Within DFT (r2SCAN), tetragonal HfPt₉In₂ (P4/mmm, No. 123) is found to have an indium 5p occupation number per atom of 2.1 and a mean energy of the filled indium 5p states measured from the Fermi level of -4.71 eV. Within r2SCAN+rVV10, monoclinic KTl₂UCl₈ (P2/m, No. 10) is found to have a uranium 5f occupation number per atom of 2.7, an occupied U 5f band center relative to the valence band maximum of -1.70 eV, a chlorine 3p occupation number per atom of 5.3 and an occupied Cl 3p band center relative to the valence band maximum of -2.42 eV.